First-principles data

Within optB88-vdW, AlGaIn2O6 (Cm, no. 8) (+3.38% [100]/[010] shear strain) (remark: doubtful: the differences between the cells may be largely numerical noise or rounding) is found to have a mean electron mass of 0.25 m_e.
Within MACE-MPA-0 (machine-learned potential), NiPdCo (P3m1, no. 156) (under biaxial strain of +3% in the (11-20) plane) is found to have an energy relative to the unstrained cell of 23.09 meV/atom and a mean in-plane stress, positive in tension of 9.301 GPa.
Ti2SO (Imm2) (-2% uniaxial strain along [100]) was studied in DFT-PBEsol, where its longest distance from O to its first shell of neighbours equals 2.171 Å and its mean transverse strain equals 0.575 %.
InPb (Pm-3m) (on the lattice of LiPb) was studied in PET-OMAD-S (machine-learned potential) (remark: without LO-TO splitting), where its top optical phonon equals 134 cm-1.
CdZnSSe (P3m1) (-1% biaxial strain in the (0001) plane) was studied in DFT-PBE (remark: doubtful), where its mean electronic relative permittivity equals 6.685.
Within DFT-PBEsol, SnIn2SiO7 (Cm, no. 8) is found to have a volume of 13.3 Å³/atom.
MgCd2O3 (P3m1) was studied in DFT-PBE, where its elastic constant C33 equals 179.5 GPa, its elastic constant C44 equals 18.73 GPa, its Poisson's ratio (Hill average) equals 0.384, its longitudinal speed of sound in a polycrystal equals 4.868 km/s, its transverse speed of sound in a polycrystal equals 2.110 km/s and its elastic Debye temperature equals 286.1 K.
IrPdGe2 (P21) was studied in DFT-PBE, where its mean distance from the Ir site to its 13 nearest neighbours equals 2.857 Å.
Within DFT-PBEsol, CdCrSTe (P3m1, no. 156) is found to have a lattice constant a of 3.811 Å, a lattice constant c of 6.703 Å, a density of 6.382 g/cm³, a mean distance to the nearest neighbour of 2.634 Å, a shortest distance from Te to its first shell of neighbours of 2.727 Å and a longest distance from Te to its first shell of neighbours of 3.067 Å.
Within DFT (LDA), nitratine (NaNO3) (under biaxial strain of -0.75% in the (11-20) plane) (remark: doubtful) is found to have a hole mass (harmonic mean over directions) of 6.559 m_e.
AlB3N4 (Imm2, no. 44) (pressurized to 3 GPa) was studied in PBE+D4 (remark: doubtful), where its hole mass (harmonic mean over directions) equals 1.136 m_e.
Within DFT-PBE, Y2Ru2GeSi (Pmn21) (+1.5% uniaxial strain along [100]) is found to have a density of states within about 0.4 eV of the Fermi level of 0.657 states/eV per atom, an energy relative to the unstrained cell of 1.064 meV/atom and a uniaxial stress, positive in tension of 1.400 GPa.
ordered Hf0.25Zr0.75Si (Pm, no. 6) (at the lattice parameters of HfTi3Si4) was studied in DFT (LDA), where its mean distance to the nearest neighbour equals 2.465 Å and its mean distance from the Zr site to its 7 nearest neighbours equals 2.628 Å.
SnAu4Sb (R3, no. 146) was studied in PET-MAD-S 1.6 (machine-learned potential), where its energy of formation equals 0.07 eV/atom.
AlY3O6 (R3, no. 146) (under biaxial strain of -0.8% in the (0001) plane) was studied in DFT (LDA), where its theoretical smallest direct gap equals 4.776 eV.
Within DFT-PBEsol, Cd2ZnTe3 (I-4m2) is found to have a theoretical smallest direct gap of 0.750 eV.